DFT results

HSE06 gives a substitutional Ag impurity at the Pd site (Ag_Pd) (12-fold site) in YPd₅Al [P4/mmm] (1 in every 20 substituted) a density of states within about 0.4 eV of the Fermi energy of 0.213 states/eV per atom. HSEsol predicts that Au10Zn2Bi [P-1] has a density of states within about 0.4 eV of the Fermi energy of 0.282 states/eV per atom. optB86b-vdW gives a substitutional Zn impurity at the Fe site (Zn_Fe) in FeMnAl₂ [P4/mmm] (1 in every 8 substituted) a density of states within about 0.4 eV of the Fermi energy of 0.837 states/eV per atom and a spin polarization near EF of -24.07 %. r2SCAN gives a neutral Mg vacancy (next to 5 Au and 8 Mg) in Mg3ZrAu2 [Pmc21] (24-atom cell) a density of states within about 0.4 eV of the Fermi energy of 0.490 states/eV per atom. r2SCAN predicts that a substitutional Cd impurity at the Pt site (Cd_Pt) in L10 NiPt [P4/mmm] (6.25% Cd-doped) has a density of states within about 0.4 eV of the Fermi energy of 1.069 states/eV per atom. HSE06+D3(BJ) gives As substituting for S (site 4 of 7) in Hf3ZrS7Te [P3m1] (1 in 28) a density of states within about 0.4 eV of the Fermi energy of 0.122 states/eV per atom. r2SCAN+SOC gives SrCuPtGe₂ [I4̄m2] a density of states within about 0.4 eV of the Fermi energy of 0.443 states/eV per atom. r2SCAN+D3(BJ)-ATM predicts that a neutral Ta vacancy in Hf3Ta2NbC6 [P-1] (24-atom cell) has a density of states within about 0.4 eV of the Fermi energy of 0.226 states/eV per atom. r2SCAN gives a substitutional Au impurity at the Co site (Au_Co) (next to 9 Co and 3 Rh) in RuRh₂Co₂ [P3m1] (25% Au-doped) a density of states within about 0.4 eV of the Fermi energy of 1.114 states/eV per atom, a spin polarization near EF of -10.19 %, a net spin magnetization integrated over the cell of 6.221 μB and a largest on-site spin moment of 1.975 μB. vdW-DF-cx gives Pd₂In₃ [P3̄m1] a density of states within about 0.4 eV of the Fermi energy of 0.281 states/eV per atom. PBEsol predicts that a substitutional Co impurity at the Ti site (Co_Ti) (site 5 of 6) in Magnéli phase Ti₅O₉ (1 in every 10 substituted) has a density of states within about 0.4 eV of the Fermi energy of 0.420 states/eV per atom, a spin polarization near EF of -21.85 %, a net spin magnetization integrated over the cell of 1.716 μB and a largest on-site spin moment of 1.809 μB. HSE12s predicts that a neutral Ta-site vacancy (V_Ta) (next to 3 C and 3 N) in TaNbCN [P3m1] (48-atom host supercell) has a density of states within about 0.4 eV of the Fermi energy of 0.304 states/eV per atom. MVS gives a substitutional Pb impurity at the In site (Pb_In) (12-fold site) in LaFeIn₅ [P4/mmm] (1 in every 20 substituted) (remark: not the ground state) a density of states within about 0.4 eV of the Fermi energy of 0.661 states/eV per atom, a spin polarization near EF of -33.63 %, a net spin magnetization integrated over the cell of 9.184 μB and a largest on-site spin moment of 2.741 μB. OFR2 gives a substitutional Sc impurity at the Ta site (Sc_Ta) in C15 TaV₂ [Fd3̄m] (25% Sc-doped) a density of states within about 0.4 eV of the Fermi energy of 1.585 states/eV per atom. optB88-vdW gives a neutral Cu antisite on the Y site (Cu_Y) in Y₂Pt₃CuGe₄ [P4̄m2] (30-atom host supercell) a density of states within about 0.4 eV of the Fermi energy of 0.439 states/eV per atom. HSE06 predicts that Pd₅Ag₂Cu₂Sn₃ [Imm2] has a density of states within about 0.4 eV of the Fermi energy of 0.296 states/eV per atom.